Calculated properties

Q: What does DFT-PBEsol give for a (10-10) slab of MoPd5 (film thickness ca. 8 Å, Miller–Bravais indices {11-20} in the hexagonal parent, Ag substitution at the outermost Pd positions)?
A: The work function is 4.57 eV.

Q: What does DFT-HSE06 give for the (10-11) facet of rhombohedral AgNi2Sn4 (space group #166) (10.9 Å thin film)?
A: The work function is 4.35 eV.

Q: What does DFT-PBEsol give for the (0001) facet of rhombohedral Cr3Fe (space group #166) (6.4 Å thin film)?
A: The work function is 4.36 eV.

Q: What does HISS give for a freestanding sheet of rhombohedral Se3Sn2 (space group #166) (1L) (remark: doubtful)?
A: The work function is 5.21 eV.